Simulation summary

We ran PBE+D3(BJ) on monoclinic Mo4S7Se (Cm) (+1.6% equibiaxial strain in (100)) and found that its strain energy per atom is 6.990 meV atom⁻¹ and its average in-plane stress (σ_xx + σ_yy)/2 (tensile > 0) is 4.123 GPa.

When GeSiS4 (I-4) is calculated with GGA-PBEsol, the V/N is 22.5 Å^3/atom.

When Ti2Pt2GeSi (R3m) (+1% biaxial strain in the (11-20) plane) is calculated with GGA-PBEsol (remark: doubtful), the electron effective mass m* is 0.53 m_e.

We ran GGA-PBEsol on half-Heusler MnIrSb (+0.75% equibiaxial strain in (111)) and found that its V/N is 18.4 Å^3/atom.

We ran r²SCAN on monoclinic Al2GaB3N6 (Cm) (uniaxial [100] strain of +3%, laterally clamped) and found that its calculated minimum direct band gap is 4.384 eV.

We ran r²SCAN on monoclinic SnVTe4 (P2/m) and found that its magnetization M is 0.00 μB per atom.

We ran PET-MAD-S 1.6 (machine-learned potential) on CuCd2GaS4 (I-42m) and found that its compression modulus is 68 GPa.

When cubic SnIr2Li (Fm-3m) is calculated with r²SCAN, the V/N is 14.7 Å^3/atom.

When tetragonal AlScLa2O6 (P4/mmm) is calculated with GGA-PBE (remark: doubtful), the electron effective mass m* is 0.73 m_e.

When hexagonal NiRuPd2Ge2 (P-6m2) (under an applied pressure of 7.5 GPa) is calculated with PET-OMat-S (machine-learned potential), the V/N is 13.7 Å^3/atom.

We ran PBE+U on NaCrGa4O8 (Pmna) and found that its formation energy is -2.23 eV per atom.

We ran PET-OMat-S (machine-learned potential) on trigonal Ga8N5P3 (P3m1) and found that its lowest zone-center optical phonon frequency (negative if imaginary) is 43.60 cm-1.

When trigonal Mg2AsI (P3m1) (-0.75% equibiaxial strain in (10-10)) is calculated with r²SCAN, the calculated minimum direct band gap is 2.349 eV.

When monoclinic Sc8P3I3 (C2/m) (uniaxial strain ∥ [001]: -1%) is calculated with GGA-PBE, the unit-cell parameter a is 25.68 Å, the b lattice parameter is 3.756 Å, the lattice constant c is 7.002 Å, the mass per unit volume is 4.175 g/cm3, the nearest-neighbor distance averaged over all atoms is 2.696 Å and the shortest center-to-vertex distance in the Sc coordination polyhedron is 2.586 Å.

When corundum-type V2O3 (R-3c) (uniaxial [0001] strain of +3%, laterally clamped) is calculated with GGA-PBE (remark: doubtful), the N(E) within ~0.2 eV of E_F is 0.334 states/eV per atom and the spin polarization near the Fermi level is 35.27 %.

When monoclinic Ga2SeS (Cm) is calculated with LDA (remark: doubtful: it includes the strain energy of another functional's geometry), the formation energy is -0.62 eV per atom.

We ran GGA-PBE on L12 MgAg3 (remark: doubtful) and found that its N(E) within ~0.2 eV of E_F is 0.297 states/eV per atom.

We ran PBE+D3(BJ) on 1T-NbSe2 (P-3m1) and found that its mass per unit volume is 6.706 g/cm3, its nearest-neighbor distance averaged over all atoms is 2.597 Å, its unit-cell parameter a is 3.427 Å, its lattice constant c is 6.106 Å and its average of the 3 shortest interatomic distances from the Se site is 2.597 Å. As measured, it has a = 3.53, c = 6.29 Å (CdI2 type, listed with 1050 C). As measured, NbSe2 (2H, P63/mmc) has a density of 6.3 g/cm³.

We ran GGA-PBE on orthorhombic Ni2Pd (Immm) (+2% equibiaxial strain in (010)) and found that its calculated band gap E_g is 0.00 eV.

When hexagonal Ti4GeSi (P-6m2) is calculated with GGA-PBE, the Hill-averaged shear modulus G_H is 78.47 GPa, the Hill-averaged Young's modulus is 197.7 GPa, the elastic modulus C11 is 252.3 GPa, the elastic modulus C12 is 109.6 GPa, the elastic modulus C13 is 60.64 GPa and the elastic modulus C33 is 270.2 GPa.

We ran GGA-PBEsol on monoclinic CuInCs2O2 (C2/m) and found that its V/N is 30.3 Å^3/atom.

We ran GGA-PBEsol on alpha-quartz-type GaAsO4 (P3121) (+1.6% biaxial strain in the (10-10) plane) and found that its strain energy per atom is 1.260 meV atom⁻¹ and its average in-plane stress (σ_xx + σ_yy)/2 (tensile > 0) is 1.150 GPa.

We ran LDA on GaAlAsSb (Pmm2) (-3% biaxial strain in the (001) plane) and found that its V/N is 24.3 Å^3/atom.

We ran GGA-PBEsol on Sn5C2Ge3 (I-4m2) and found that its N(E) within ~0.2 eV of E_F is 0.121 states/eV per atom.